Within derived from G₀W₀@HSE06, Na2CdOF2 [I4/mmm] is found to have a one-shot GW bandgap correction ΔE$_{g}$ on top of HSE06 of 1.19 eV.
Within derived from G₀W₀@HSE06, AlN [Pm$\bar{3}$n] is found to have a one-shot GW bandgap correction ΔE$_{g}$ on top of HSE06 of 1.18 eV.
TlAgF$_{4}$ [R$\bar{3}$m] was studied in derived from G₀W₀@HSE06, where its one-shot GW bandgap correction ΔE$_{g}$ on top of HSE06 equals 1.75 eV.